Computed values

r²SCAN gives BaCaSb (No. 129) an average DOS within approximately ±0.2 eV of the Fermi level of 1.538 states/eV per atom, a modulus of rigidity (Hill average) of 9.79 GPa, an isotropic Young's modulus in the Voigt–Reuss–Hill (VRH) scheme of 26.46 GPa, an elastic modulus C11 of 50.31 GPa, an elastic modulus C12 of 17.84 GPa and an elastic modulus C13 of 19.09 GPa. r²SCAN predicts that Al₃AsBi₃In (No. 38) has a volume of 31.2 A^3/atom. HSE12s predicts that Al₅Cu (No. 12) has a volume of 15.6 A^3/atom. r²SCAN predicts that cobalt phosphoselenide (No. 31) has a volume of 14.9 A^3/atom. r²SCAN predicts that Ag₂MgSnTe₄ (No. 111) has a theoretical density of 5.367 g cm⁻³, an average distance from each atom to its closest neighbor of 2.790 Å, a cell parameter a of 6.419 Å, a unit-cell parameter c of 6.527 Å and an average distance from the Te site to its 4 nearest neighbors of 2.795 Å. HSE predicts that LaOY₃ (No. 123) has a ΔH_f of -1.12 eV/atom. GGA-PBEsol predicts that BiLaLi₂S₂Se₂ (No. 10) has an incompressibility of 43 GPa. HSE06+D3(BJ) predicts that S₄Se₂Sn₂Zr (No. 156) has a calculated smallest valence-to-conduction band gap at the same k-point of 1.984 eV. r²SCAN predicts that Al₂InLi₃S₆ (No. 82) has an ε(0) of 6.9. LDA predicts that AuGa₂Zr (No. 123) has a volume of 16.7 A^3/atom. rev-vdW-DF2 predicts that InSCl (P3m1) has a volume of 28.0 A^3/atom. r²SCAN predicts that Al₂As₄BeSi (No. 121) has a theoretical density of 3.874 g cm⁻³, an average distance from each atom to its closest neighbor of 2.343 Å, a cell parameter a of 5.504 Å, a unit-cell parameter c of 11.06 Å and an average distance from the As site to its 4 nearest neighbors of 2.388 Å. GGA-PBEsol predicts that In₂Ir (No. 123) has an elastic modulus C13 of 84.97 GPa, an elastic modulus C33 of 223.7 GPa, an elastic modulus C44 of 34.86 GPa, a Drude ħω_p (rms average over x, y and z) of 5.152 eV, a basal-plane Drude plasma energy ħω_p of 4.904 eV and a c-axis Drude plasma frequency of 5.616 eV. GGA-PBEsol predicts that ordered Y₂In₀.₅Al₀.₅ (No. 187) has a volume of 26.5 A^3/atom. r²SCAN gives CoGa₄Ge₄Ni₃ (No. 121) (uniaxial ε_[110] = -3.6%, ε_⊥ = 0) a lowest Γ-point phonon frequency excluding acoustic modes (imaginary reported as negative) of 96.18 cm^-1. HSE predicts that CuTi₃ (No. 223) (lattice fixed to that of Ti₃Au) has an average DOS within approximately ±0.2 eV of the Fermi level of 0.761 states/eV per atom.